Computed values

Calculations on one H2O molecule on free-standing graphene with a divacancy whose 4 rim atoms are replaced by O with transition-state theory on rev-vdW-DF2 on r2SCAN+rVV10 geometries (remark: not checked against measurements; rough, by a factor of ten or more; no tunnelling) yield a log10(k/s⁻¹) for crossing the permeation barrier, per pore, from the gas at 1 bar and 25 °C of -64.7 and a log10(k/s⁻¹) for crossing the permeation barrier, per pore, from the gas at 1 bar and 400 °C of -25.9.